{"compound": "AuCrS2", "space_group": "R-3m", "system": "neutral chromium vacancy (VCr), 32-atom cell, μi = μi(pure element)", "method": "LAK", "remark": "doubtful: it includes the strain energy of another functional's geometry", "defect formation energy [eV]": 5.08}
{"compound": "TlYS2", "space_group": "R-3m", "system": "neutral Cu interstitial, 28-atom cell, from the pure elements", "method": "DFT-PBEsol", "defect formation energy [eV]": 1.66}
{"compound": "ordered Ge0.4Si0.6", "space_group": "P-1", "system": "neutral interstitial copper atom (Cu_i), 30-atom host supercell, Ge-rich regime", "method": "RPBE", "remark": "doubtful: it includes the strain energy of another functional's geometry", "defect formation energy [eV]": 1.83}
{"compound": "Hf5Ga3", "space_group": "P63/mcm", "system": "neutral Ga interstitial, 32-atom cell, Ga-rich", "method": "DFT-PBE", "remark": "doubtful: it includes the strain energy of another functional's geometry", "defect formation energy [eV]": 0.66}
{"compound": "B4 magnesium oxide", "system": "neutral oxygen interstitial (O_i), 36-atom host supercell, O-rich regime", "method": "MACE-MPA-0 (machine-learned potential)", "defect formation energy [eV]": 1.11}
{"compound": "Na2Sb4O11", "space_group": "R-3c", "system": "neutral oxygen vacancy (VO) (site 3 of 3), 34-atom cell, μi = μi(pure element)", "method": "DFT-PBEsol", "defect formation energy [eV]": 3.19}
{"compound": "Sn2S3Se", "space_group": "P3m1", "system": "neutral S interstitial, under +1% of biaxial strain in the (0001) plane, 24-atom cell, from the pure elements", "method": "DFT-r2SCAN", "remark": "doubtful: it includes the strain energy of another functional's geometry", "defect formation energy [eV]": 1.78}
{"compound": "LaTiGe2", "space_group": "Cmcm", "system": "neutral La-on-Ti antisite, 32-atom cell, from the pure elements", "method": "DFT-PBEsol", "defect formation energy [eV]": 1.62}
{"compound": "InGaNAs", "space_group": "R3m", "system": "neutral arsenic-on-gallium antisite defect (AsGa), 28-atom cell, μi = μi(pure element)", "method": "DFT-PBEsol", "defect formation energy [eV]": 1.88}
{"compound": "La3LuO6", "space_group": "Cm", "system": "neutral lanthanum vacancy (VLa) (site 3 of 3), 30-atom cell, μi = μi(pure element)", "method": "DFT (LDA)", "defect formation energy [eV]": 12.77}
{"compound": "Ga2NAs", "space_group": "P3m1", "system": "neutral Ga-on-As antisite, 36-atom cell, from the pure elements", "method": "DFT-PBEsol", "defect formation energy [eV]": 0.71}
{"compound": "ScIn2AlN4", "space_group": "Cmmm", "system": "neutral N vacancy (next to 1 Al, 4 In and 1 Sc), 32-atom cell, from the pure elements", "method": "DFT-PBEsol", "defect formation energy [eV]": 2.26}